Calculated properties

compound & symmetry & method & mean Ba Bader volume [Å^3] & mean Pd Bader volume [Å^3] & mean In Bader volume [Å^3] \\
\hline
Ba₂Pd₂In & C2/c, no. 15 & r²SCAN & 28.2 & 27.6 & 29.8 \\